Formula & Case & Theory & Remark & Result \\
\hline
F-43m InAs containing 5.6×10²⁰ cm⁻³ of Ga_In defects (3.12% of In sites) & periodically arranged neutral impurities, cell dimensions from r2SCAN+rVV10 for the undoped crystal, no spin-orbit interaction & TASK on r2SCAN geometries & not checked against measurements & conduction band velocity normalized to the undoped band's at the level one electron per dopant would reach (corrected for the dopant array's band folding) 1; conduction-band unfolding weight at the nominal Fermi energy for one electron per impurity 98 %; Ga character of the conduction band at the Fermi level corresponding to one electron per dopant 2.3 %; CB weight on replaced host atom (undoped, at E$_F$ for n = N$_{dopant}$) 1.8 % \\
InAlP2 (P-4m2) with Se on 3.12% of the P sites (6.8×10²⁰ cm⁻³) & ordered alloy, periodic array of neutral dopants, at the undoped r2SCAN lattice, no spin-orbit coupling & LAK on r2SCAN geometries & not checked against measurements & v$_{doped}$/v$_{undoped}$ (band velocity at the Fermi surface, supercell folding corrected) 1; Fermi-surface spectral weight of the unfolded band 88 %; fraction of the band's weight on selenium at the Fermi surface 3.2 %; Fermi-surface band character from the original atom on the dopant site, before substitution 1.2 % \\
Mg-doped GaSb (F-43m, 6.25% of Ga sites substituted, 1.1×10²¹ cm⁻³) & periodically arranged neutral impurities, cell dimensions from r2SCAN+rVV10 for the undoped crystal, no spin-orbit interaction & HSE06 on r2SCAN geometries & not checked against measurements & v$_{doped}$/v$_{undoped}$ (band velocity at the Fermi surface, supercell folding corrected) 0.95; Fermi-surface spectral weight of the unfolded band 90 %; fraction of the band's weight on magnesium at the Fermi surface 0.8 %; Fermi-surface band character from the original atom on the dopant site, before substitution 1.5 % \\
2H-CdSe (P6₃mc) with Al substituting for 1.39% of the Cd, 2.4×10²⁰ cm⁻³ & periodically arranged neutral impurities, cell dimensions from r2SCAN+rVV10 for the undoped crystal, no spin-orbit interaction & LAK on r2SCAN geometries & not checked against measurements & v$_{doped}$/v$_{undoped}$ (band velocity at the Fermi surface, supercell folding corrected) 1; Fermi-surface spectral weight of the unfolded band 98 %; fraction of the band's weight on aluminum at the Fermi surface 0.7 %; Fermi-surface band character from the original atom on the dopant site, before substitution 0.7 % \\
F-43m BAs containing 5.7×10²⁰ cm⁻³ of Mg_B defects (1.56% of B sites) & non-SOC calculation, ordered array of neutral impurities, host at its undoped r2SCAN lattice constants & r2SCAN meta-GGA & not checked against measurements; the mass is rough, as the band is strongly mixed & v$_{doped}$/v$_{undoped}$ (band velocity at the Fermi surface, supercell folding corrected) 0.80 \\
MgZnO$_2$ (Pmc21) with Si replacing 12.5% of the Mg atoms, i.e. 2.6×10²¹ Si atoms per cm³ & ordered alloy phase, periodic dopants in the neutral charge state, undoped r2SCAN lattice vectors, spin-orbit effects omitted & TASK on r2SCAN geometries & not checked against measurements & v$_{doped}$/v$_{undoped}$ (band velocity at the Fermi surface, supercell folding corrected) 0.88; Fermi-surface spectral weight of the unfolded band 84 %; fraction of the band's weight on silicon at the Fermi surface 1.3 %; Fermi-surface band character from the original atom on the dopant site, before substitution 0.7 % \\
GaN (hexagonal, P63mc) with 2.78% B occupancy on the Ga site (1.2×10²¹ cm⁻³) & non-SOC calculation, ordered array of neutral impurities, host at its undoped r2SCAN lattice constants & HSE06 on r2SCAN geometries & not checked against measurements & conduction band velocity normalized to the undoped band's at the level one electron per dopant would reach (corrected for the dopant array's band folding) 0.97; conduction-band unfolding weight at the nominal Fermi energy for one electron per impurity 94 %; B character of the conduction band at the Fermi level corresponding to one electron per dopant 1.0 %; CB weight on replaced host atom (undoped, at E$_F$ for n = N$_{dopant}$) 1.0 % \\
hexagonal wurtzite-phase CdSe, space group P6₃mc (No. 186), with In on 6.25% of the Cd sites (1.1×10^21 cm^-3) & periodically arranged neutral impurities, cell dimensions from r2SCAN+rVV10 for the undoped crystal, no spin-orbit interaction & HSE06 on r2SCAN geometries & not checked against measurements; the mass is rough, as the band is strongly mixed & v$_{doped}$/v$_{undoped}$ (band velocity at the Fermi surface, supercell folding corrected) 0.97 \\
MgZnO$_2$ (Pmc21) with W replacing 6.25% of the Mg atoms, i.e. 1.3×10²¹ W atoms per cm³ & long-range-ordered alloy, q = 0 dopant with periodic images, r2SCAN lattice of the undoped host, site point group m, no SOC & TASK on r2SCAN geometries & not checked against measurements; another form is close in energy, and other methods may prefer it & conduction band velocity normalized to the undoped band's at the level one electron per dopant would reach (corrected for the dopant array's band folding) 0.82; conduction-band unfolding weight at the nominal Fermi energy for one electron per impurity 64 %; W character of the conduction band at the Fermi level corresponding to one electron per dopant 15 %; CB weight on replaced host atom (undoped, at E$_F$ for n = N$_{dopant}$) 0.5 % \\
Zn$_2$SnO$_4$ (P$_{4122}$):Sb_Sn 12.5%, 1.5×10²¹ cm⁻³ & non-SOC calculation, ordered array of neutral impurities, host at its undoped r2SCAN lattice constants & LAK on r2SCAN geometries & not checked against measurements & v$_{doped}$/v$_{undoped}$ (band velocity at the Fermi surface, supercell folding corrected) 1; Fermi-surface spectral weight of the unfolded band 95 %; fraction of the band's weight on antimony at the Fermi surface 8.5 %; Fermi-surface band character from the original atom on the dopant site, before substitution 2.8 % \\
Zn2SnO4 (P4122) with Ti on 6.25% of the Zn sites (1.5×10²¹ cm⁻³) & periodic array of neutral dopants, site beside 6 O, at the undoped r2SCAN lattice, site symmetry 2, no spin-orbit coupling & TASK on r2SCAN geometries & not checked against measurements; the mass is rough, as the band is strongly mixed & v$_{doped}$/v$_{undoped}$ (band velocity at the Fermi surface, supercell folding corrected) 0.87 \\
4H-SiC (P63mc) with O on 2.78% of the Si sites (1.3×10²¹ cm⁻³) & periodic array of neutral dopants, site beside 4 C (hexagonal), at the undoped r2SCAN lattice, site symmetry m, no spin-orbit coupling & HSE06 on r2SCAN geometries & not checked against measurements; another form is close in energy, and other methods may prefer it & conduction band velocity normalized to the undoped band's at the level one electron per dopant would reach (corrected for the dopant array's band folding) 0.94; conduction-band unfolding weight at the nominal Fermi energy for one electron per impurity 85 %; O character of the conduction band at the Fermi level corresponding to one electron per dopant 1.1 %; CB weight on replaced host atom (undoped, at E$_F$ for n = N$_{dopant}$) 1.9 % \\
Ti_Ge-doped rutile-type GeO$_2$ (P42/mnm) at 6.25% Ge-site occupancy (2.2×10^21 cm^-3) & non-SOC calculation, ordered array of neutral impurities, host at its undoped r2SCAN lattice constants & TASK on r2SCAN geometries & not checked against measurements & conduction band velocity normalized to the undoped band's at the level one electron per dopant would reach (corrected for the dopant array's band folding) 0.98; conduction-band unfolding weight at the nominal Fermi energy for one electron per impurity 88 %; Ti character of the conduction band at the Fermi level corresponding to one electron per dopant 3.1 %; CB weight on replaced host atom (undoped, at E$_F$ for n = N$_{dopant}$) 3.5 % \\
Si-doped GaAlAs$_2$ (P-4m2, 6.25% of Ga sites substituted, 6.8×10²⁰ cm⁻³) & ordered alloy phase, periodic dopants in the neutral charge state, undoped r2SCAN lattice vectors, spin-orbit effects omitted & r2SCAN meta-GGA & not checked against measurements; the band is ill-defined at some k-points & v$_{doped}$/v$_{undoped}$ (band velocity at the Fermi surface, supercell folding corrected) 0.97; Fermi-surface spectral weight of the unfolded band 90 %; fraction of the band's weight on silicon at the Fermi surface 7.3 %; Fermi-surface band character from the original atom on the dopant site, before substitution 3.0 % \\
MoSe$_2$ (2H polytype, P63/mmc) containing 3.2×10²⁰ Te atoms per cm³ on 1% of its Se lattice sites & ordered uncharged dopants in a bulk layered crystal, r2SCAN+rVV10-optimized lattice of the undoped material, spin-orbit effects ignored & TASK on r2SCAN+rVV10 geometries & not checked against measurements & conduction band velocity normalized to the undoped band's at the level one electron per dopant would reach (corrected for the dopant array's band folding) 1; conduction-band unfolding weight at the nominal Fermi energy for one electron per impurity 99 %; Te character of the conduction band at the Fermi level corresponding to one electron per dopant 0.5 %; CB weight on replaced host atom (undoped, at E$_F$ for n = N$_{dopant}$) 0.2 % \\